Simulation summary

According to rev-vdW-DF2, substitutional Hf at the Ta site 1.3 Å below the Al-terminated Al3Ta(110) surface (remark: this method missed its lab check on pure metals) has a substitution energy of Hf for Ta relative to bulk Hf and bulk Ta of -0.34 eV and a solute segregation energy (zero at the corresponding site 4.0 Å deep, negative where this site is more stable) of -0.15 eV. At the BEEF-vdW on rescaled rev-vdW-DF2 geometries level, one Sb atom filling a monovacancy 4.2 Å beneath the Ru(0001) surface (remark: the same calculation in rev-vdW-DF2 missed its lab check on pure metals) shows a substitutional impurity formation energy (μ_Sb set by gaseous SbH3 minus 3/2 H2, μ_Ru by bulk solid Ru) of -0.51 eV. At the rev-vdW-DF2 level, the Ge_Al defect 2.1 Å beneath the Al/Co-terminated (110) surface of CoAl (remark: this method missed its lab check on pure metals) shows a substitution energy of Ge for Al relative to bulk Ge and bulk Al of 0.57 eV and a solute segregation energy (zero at the corresponding site 4.1 Å deep, negative where this site is more stable) of -0.25 eV. At the RPBE on rescaled rev-vdW-DF2 geometries level, Ru in place of one Si atom 3.1 Å below the Si-terminated PtSi(011) surface (axes b < a < c) (remark: the same calculation in rev-vdW-DF2 missed its lab check on pure metals) shows a substitution energy of Ru for Si relative to bulk Ru and bulk Si of 2.23 eV and a solute segregation energy (zero at the corresponding site 5.1 Å deep, negative where this site is more stable) of -0.10 eV. At the RPBE on rescaled rev-vdW-DF2 geometries level, Ti_Rh in the first atomic plane of stepped Rh(211) (remark: the same calculation in rev-vdW-DF2 missed its lab check on pure metals) shows a substitution energy of Ti for Rh relative to bulk Ti and bulk Rh of -1.95 eV and a solute segregation energy (zero at the corresponding site 4.5 Å deep, negative where this site is more stable) of 0.23 eV. According to rev-vdW-DF2, the P_Co defect 1.9 Å beneath the Co/Si-terminated (110) surface of CoSi2 (remark: this method missed its lab check on pure metals) has a substitution energy of P for Co (P referenced to gas-phase PH3 minus 3/2 H2, Co to ferromagnetic bulk Co) of 1.15 eV and a solute segregation energy (zero at the corresponding site 3.8 Å deep, negative where this site is more stable) of -0.20 eV. At the BEEF-vdW on rescaled rev-vdW-DF2 geometries level, the Si-terminated Mo3Si(110) slab with Ge substituted at one Si site 3.2 Å below the surface (remark: the same calculation in rev-vdW-DF2 missed its lab check on pure metals) shows a substitution energy of Ge for Si relative to bulk Ge and bulk Si of 0.72 eV. At the r²SCAN+rVV10 on rescaled rev-vdW-DF2 geometries level, Sn_Ta in the outermost atomic layer of Ta(110) (remark: the same calculation in rev-vdW-DF2 missed its lab check on pure metals) shows a formation energy of substitutional Sn on the Ta site (relative to bulk solid α-Sn and Ta) of -1.69 eV and a solute segregation energy (zero at the corresponding site 4.6 Å deep, negative where this site is more stable) of -1.27 eV.